Computed values

| Crystal | Case | Functional | Remark | Principal ²⁷Al hyperfine value (smallest in size) [MHz] | Principal ²⁷Al hyperfine value (middle in size) [MHz] | Principal ²⁷Al hyperfine value (largest in size) [MHz] |
|---|---|---|---|---|---|---|
| w-aluminum nitride | Ge(Al)–S(N) pair, charge -1, spin 1/2, about Cs symmetry, nucleus: Al with 4 N at 1.86 to 1.91 Å, 4.79 Å from the atom with the most spin, mean of 3 alike | HSE | the isotropic part lacks core polarization | 12.9 | 13.0 | 15.5 |